First-principles data

According to vdW-DF3-opt2, Nb3Se2Te4 in P-6m2, #187 has a theoretical energy gap of 0.00 eV.
At the HLE16 level, RbBrI6 in R-3m, #166 (remark: doubtful) shows a refractive index at 589 nm of 3.514 and a k (589 nm) of 0.703.
At the DFT (PBEsol) level, CoPtNi2Si5 in Imm2 (+4.5% biaxial strain in the (001) plane, other dimensions held) shows a theoretical energy gap of 0.00 eV.
According to DFT (PBEsol), LaPt2SbAs in P4/nmm has an E_f of -0.95 eV atom⁻¹.